Within harmonic transition-state theory on RPBE//rev-vdW-DF2, the reaction AlH2(Cp)* → AlH(Cp)* + H* on Al-terminated Al3Ta(110) is found to have a log10 of the forward rate constant in s⁻¹ at 200 °C of 6.4, a log10 of the forward rate constant in s⁻¹ at 300 °C of 7.8, a log10 of the forward rate constant in s⁻¹ at 400 °C of 8.7 and a log₁₀ of the surface reaction probability per collision from the gas phase at 300 °C of 0.0.
MgO (Fm-3m, cubic) (fully relaxed (110)[001] shear deformation) was studied in r2SCAN (remark: on a k-mesh that may miss the band edges), where its calculated E_g at 0% strain in shear equals 5.73 eV, its calculated E_g at 1.4% strain in shear equals 5.67 eV, its calculated E_g at 3.5% strain in shear equals 5.58 eV, its calculated E_g at 7% strain in shear equals 5.39 eV, its calculated E_g at 10.5% strain in shear equals 5.17 eV and its calculated E_g at 14% strain in shear equals 4.92 eV.
cyclo[C(CH2CH3)(O)CHCHCHCH](ads) → CH3CH2C(O)CHCHCHCH(ads) on Ni(111) was studied in harmonic transition-state theory on r2SCAN+rVV10//rev-vdW-DF2 (remark: the same calculation in rev-vdW-DF2 missed its lab check on barriers), where its log10 of the forward rate constant in s⁻¹ at 200 °C equals 8.5, its log10 of the forward rate constant in s⁻¹ at 300 °C equals 9.3, its log10 of the forward rate constant in s⁻¹ at 400 °C equals 9.9 and its log10 of the reverse rate constant in s⁻¹ at 300 °C equals 5.0.
Within r2SCAN, an O atom (bonded to 3 In and 1 Zn; 3.65 Å from the defect) at an O vacancy (charge 0; the missing O was bonded to 1 In, 1 Ga and 2 Zn; nearest metals Ga at 1.6 Å, In at 1.7 Å, Zn at 2.4 Å, Zn at 2.5 Å and Zn at 3.5 Å) in amorphous phase of In-Ga-Zn-O with 4:1:1 cation stoichiometry (remark: not checked against measurements; a learned potential made the glass; with the core hole its sign may differ) is found to have an initial-state O 1s core-level binding energy shift relative to the O average in the defect-free film of -0.17 eV and a defect-induced initial-state shift in the O 1s binding energy of the same atom of -0.02 eV.
A substitutional Se impurity at the O site (Se_{O}) in cubic Y2O3 (Ia-3, cubic) was studied in r2SCAN with HSE06 band edges + a polaron self-interaction correction (remark: a charge may not be stable; the host's gap may be too narrow), where its charge-state transition level (+/2+) referenced to the VBM equals 1.80 eV and its charge-state transition level (+/2+) under the CBM equals 3.86 eV.
Within ωB97X-D3(BJ), gaseous Ti(MeCp)Br3 (name: tribromo(methylcyclopentadienyl)titanium) is found to have a Hirshfeld charge q(Ti) of 0.28 e, a MeCp Hirshfeld charge of 0.19 e and a Hirshfeld atomic charge of each Br of -0.16 e.
Within PBEsol on r2SCAN+rVV10 geometries, a free-standing (100) slab of polar orthorhombic (Pca21) HfO2 with 6 cation layers (polar axis c, 1×2 cell, bare, doped with 1 Al for Hf and 1 interstitial H per 51 Å² cell, dopants in the second cation layer) (remark: not checked against measurements; includes a lasting rearrangement of the host) is found to have an energy of solution of aluminum from corundum and H2O, forming monoclinic HfO2 of -0.435 eV per Al and a ΔE_vac(doped) − ΔE_vac(undoped) with ΔE_vac taken as dopant-side face minus far face of 0.19 eV.
Within r2SCAN + transition-state theory, O vacancy in a-In2O3 (average of all samples) (remark: a learned potential made the glass; not checked against measurements) is found to have a log10 D (cm²/s) at 100 °C, E_F at the CBM, with trapping in charge state 0 of -16.1, a log10 D (cm²/s) at 200 °C, E_F at the CBM, with trapping in charge state 0 of -13.0, a log10 D (cm²/s) at 300 °C, E_F at the CBM, with trapping in charge state 0 of -11.0 and a log10 D (cm²/s) at 400 °C, E_F at the CBM, with trapping in charge state 0 of -9.6.
a C_3≡Si• defect near the interface of SiO2 on the polar faces of 4H-SiC (0.8 Å into the 4H-SiC from interface 1, the Si face, (0001), of 4H-SiC against SiO2, total charge 0, reaction: Si-Cl + H2O → Si-OH + HCl) was studied in RPBE (remark: one path at one site in one model; an end point may not be fully relaxed; the path dips below its end; not checked against measurements), where its reverse barrier equals 1.71 eV and its reaction energy ΔE_r (E_FS − E_IS) equals -0.14 eV.
Within r2SCAN+rVV10//rev-vdW-DF2, the reaction CH2CH2CH2C* → CHCH2CH2C* + H* on Ir(211) (remark: not checked against measurements) is found to have a reaction energy for separately adsorbed reactants and products of -0.47 eV.
*SiBr2CH3 → *CH3 + *SiBr2 on the Si-terminated (10-12) facet of NbSi2 was studied in r2SCAN+rVV10//rev-vdW-DF2 (remark: the same calculation in rev-vdW-DF2 missed its lab check), where its activation energy from the adsorbed reactant equals 1.01 eV.
the reaction TiF4(AsH3)(g) + e⁻ → TiF3(AsH3)⁺(g) + F⁻(g) + e⁻ was studied in PBE0-D3(BJ)//ωB97X-D3(BJ) (remark: not checked against measurements), where its thermochemical threshold at 0 K equals 9.50 eV.